compound & system & method & remark & result \\
\hline
nitrogen incorporated in place of oxygen in an amorphous oxide of In, Ga and Zn in the atomic ratio 10:1:1 & on a fourfold-coordinated O site with In neighbors at 2.15, 2.15, 2.21 and 2.21 Å in the defect-free host & HISS & a learned potential made the glass; not checked against measurements, and a related check on crystals missed; one site in one model & E_CBM - E(+/−) 1.47 eV; E(+/−) - E_VBM 1.51 eV \\
a-In-Ga-Zn-O (In:Ga:Zn = 5:1:6) containing an H_i defect & 162-atom model no. 2 & DD-PBE0 & a learned potential made the glass; not checked against measurements & (+1/-1) transition level below the conduction band minimum (most stable site for each charge state, hydride only for charge -1) -0.58 eV; E_c − E(+1/-1), lowest-energy site for each charge state -0.24 eV \\
F_O in amorphous Ga-Zn oxide (Ga:Zn = 2:1) & O site, first coordination shell in the undefected structure: 2 Ga (1.82, 1.84 Å) + 1 Zn (1.95 Å) & r²SCAN & a learned potential made the glass; not checked against measurements; one site in one model; includes a lasting rearrangement of the glass & E_CBM - E(+/−) -0.59 eV \\
N_O in a-InGaZnO4 & oxygen position formerly bound to gallium (1.82 Å), zinc (2.01 Å) and indium (2.11 Å) & HSE06 (relaxed in HSE06) & a learned potential made the glass; not checked against measurements, and a related check on crystals missed; the RPA puts such levels lower in energy; one site in one model & E_CBM - E(+/−) 0.99 eV \\
fluorine incorporated in place of oxygen in an amorphous oxide of In, Ga and Zn in the atomic ratio 2:1:2 & O site with Zn–O = 1.98 Å and In–O = 2.08, 2.09 Å before defect formation & HSE06 & a learned potential made the glass; not checked against measurements; one site in one model & E_CBM - E(+/−) -0.80 eV \\
a-In-Ga-Zn-O (In:Ga:Zn = 1:4:1) containing an O_i defect & at a site where it rests at charge 0 as a peroxide ion, with O bonded to Ga at 1.84 Å, Zn at 2.04 Å, and O bonded to In at 2.22 Å, Ga at 2.28 Å & HISS & a learned potential made the glass; not checked against measurements, and a related check on crystals missed; one site in one model; includes a lasting rearrangement of the glass & E_CBM - E(0/2−) 1.98 eV; E(0/2−) - E_VBM 1.72 eV \\
N on O's site in amorphous In-Ga oxide (In:Ga = 2:1) & at an O site originally bonded to Ga at 1.92 Å, Ga at 1.94 Å, In at 2.06 Å & r²SCAN & a learned potential made the glass; not checked against measurements, and a related check on crystals missed; a single hole may be bound too weakly; one site in one model & donor ionization energy (+/0) -0.18 eV; E(+/0) - E_VBM 1.60 eV \\
N_O in amorphous In-Zn oxide (In:Zn = 1:3) & at an O position whose bonds measured 1.92 and 2.15 Å to Zn and 2.17 and 2.43 Å to In before the defect was created & HSE06 (relaxed in HSE06) & a learned potential made the glass; not checked against measurements, and a related check on crystals missed; the RPA puts such levels lower in energy; one site in one model; includes a lasting rearrangement of the glass & E_CBM - E(+/−) 0.78 eV \\
Cl on O's site in amorphous In-Zn oxide (In:Zn = 5:1) & at an O site originally bonded to In at 2.10 Å, In at 2.11 Å, In at 2.15 Å & HISS & a learned potential made the glass; not checked against measurements; one site in one model; may include the glass's own relaxation; includes a lasting rearrangement of the glass & E_CBM - E(+/−) -1.40 eV \\
P adatom on free-standing monolayer h-BN & - & r2SCAN+rVV10 & the conduction band edge is a weakly bound state; such values missed their lab check & donor ionization energy (+/0) 4.90 eV; E_CBM - E(0/−) 1.69 eV \\
O_i in a-In2O3 & site that forms a peroxide in charge state 0, with O–In bond lengths of 2.15 and 2.40 Å for one O and 2.20, 2.23 and 2.26 Å for the other & HISS & a learned potential made the glass; not checked against measurements, and a related check on crystals missed; a single hole may be bound too weakly; one site in one model & E_CBM - E(0/−) 0.07 eV; E_CBM - E(−/2−) 1.37 eV; acceptor ionization energy (0/−) 2.79 eV; E(−/2−) - E_VBM 1.48 eV \\
a-In-Ga-Zn-O (In:Ga:Zn = 3:2:1) containing an H_i defect & 174-atom model no. 2 & r²SCAN & a learned potential made the glass; not checked against measurements; the RPA puts such levels lower in energy & (+1/-1) transition level below the conduction band minimum (most stable site for each charge state, hydride only for charge -1) -1.00 eV; E_c − E(+1/-1), lowest-energy site for each charge state -0.54 eV \\
interstitial O in amorphous Ga-Zn oxide (Ga:Zn = 1:5) & at a site where it rests at charge 0 as a peroxide ion, with O bonded to Zn at 1.94 Å, Zn at 2.00 Å, and O bonded to Zn at 1.96 Å, Zn at 1.97 Å & HISS & a learned potential made the glass; not checked against measurements, and a related check on crystals missed; one site in one model & E_CBM - E(0/2−) 1.55 eV; E(0/2−) - E_VBM 1.95 eV \\
F_O in amorphous In-Ga oxide (In:Ga = 1:1) & at an O position whose bonds measured 1.82 and 2.01 Å to Ga and 2.16 and 2.20 Å to In before the defect was created & DD-PBE0 & a learned potential made the glass; not checked against measurements; one site in one model & E_CBM - E(+/−) -0.64 eV \\
interstitial O in amorphous In-Ga-Zn oxide (In:Ga:Zn = 1:2:1) & at a site where it rests at charge 0 as a peroxide ion, with O bonded to Zn at 2.08 Å, Ga at 2.17 Å, In at 2.22 Å, and O bonded to Ga at 2.12 Å, In at 2.18 Å & DD-PBE0 & a learned potential made the glass; not checked against measurements, and a related check on crystals missed; one site in one model & E_CBM - E(0/2−) 1.72 eV; E(0/2−) - E_VBM 1.92 eV \\
N on O's site in amorphous In-Ga-Zn oxide (In:Ga:Zn = 3:1:1) & at an O site originally bonded to In at 2.12 Å, In at 2.24 Å, In at 2.34 Å, In at 2.37 Å & DD-PBE0 & a learned potential made the glass; not checked against measurements, and a related check on crystals missed; a single hole may be bound too weakly; one site in one model; includes a lasting rearrangement of the glass & donor ionization energy (+/0) 0.30 eV; E(+/0) - E_VBM 2.67 eV \\
interstitial H in amorphous In-Ga-Zn oxide (In:Ga:Zn = 4:2:3) & 168-atom sample no. 1 & HISS & a learned potential made the glass; not checked against measurements & (+1/-1) transition level below the conduction band minimum (most stable site for each charge state, hydride only for charge -1) -0.79 eV; E_c − E(+1/-1), lowest-energy site for each charge state -0.78 eV \\
interstitial O in amorphous In-Ga-Zn oxide (In:Ga:Zn = 4:1:1) & at a site where it rests at charge 0 as a peroxide ion, with O bonded to In at 2.12 Å, Ga at 2.18 Å, and O bonded to Zn at 1.97 Å, In at 2.12 Å & HSE06 (relaxed in HSE06) & a learned potential made the glass; not checked against measurements, and a related check on crystals missed; one site in one model; includes a lasting rearrangement of the glass; a lower form of another sort isn't counted; the glass itself moved as HSE06 relaxed it & E_CBM - E(0/−) 0.88 eV; E_CBM - E(−/2−) 1.50 eV; acceptor ionization energy (0/−) 1.42 eV; E(−/2−) - E_VBM 0.80 eV \\
interstitial H in amorphous Ga-Zn oxide (Ga:Zn = 1:2) & 156-atom sample no. 3 & r²SCAN & a learned potential made the glass; not checked against measurements; the RPA puts such levels lower in energy & (+1/-1) transition level below the conduction band minimum (most stable site for each charge state, hydride only for charge -1) -0.69 eV; E_c − E(+1/-1), lowest-energy site for each charge state -0.69 eV \\
F_O in amorphous In-Ga oxide (In:Ga = 1:5) & O site, originally CN = 3 with r(O–Ga) = 1.84, 1.84, 1.92 Å & r²SCAN & a learned potential made the glass; not checked against measurements; one site in one model & E_CBM - E(+/−) -0.41 eV \\
chlorine incorporated in place of oxygen in an amorphous oxide of In, Ga and Zn in the atomic ratio 1:3:6 & O site originally coordinated by Ga (1.84 Å) and three Zn (1.99, 2.01 and 2.07 Å) & r²SCAN & a learned potential made the glass; not checked against measurements; one site in one model; in a larger cell the conduction band may take its electrons & E_CBM - E(+/−) -0.82 eV \\
O2 as a molecular interstitial in an amorphous oxide with cation composition In:Zn = 2:1 & site beside a cavity, triplet O2 when q = 0, no metal–O bond at either end & HISS & a learned potential made the glass; not checked against measurements, and a related check on crystals missed; one site in one model & E_CBM - E(0/2−) 1.03 eV; E_CBM - E(0/−) 1.12 eV; E_CBM - E(−/2−) 0.93 eV \\
interstitial molecular O2 in amorphous In-Ga-Zn-O with In:Ga:Zn of 2:3:1 & mean over sites next to voids & HSE06 & a learned potential made the glass; not checked against measurements, and a related check on crystals missed & E_CBM - E(0/2−) 0.67 eV; E_CBM - E(0/−) 0.60 eV; E_CBM - E(−/2−) 0.72 eV \\
interstitial O in amorphous In-Ga-Zn oxide (In:Ga:Zn = 1:1:4) & at a site where it rests at charge 0 as a peroxide ion, with O bonded to Zn at 1.94 Å, Zn at 1.94 Å, In at 2.54 Å, and O bonded to In at 2.12 Å, Zn at 2.21 Å & DD-PBE0 & a learned potential made the glass; not checked against measurements, and a related check on crystals missed; one site in one model & E_CBM - E(0/2−) 1.37 eV; E(0/2−) - E_VBM 1.88 eV \\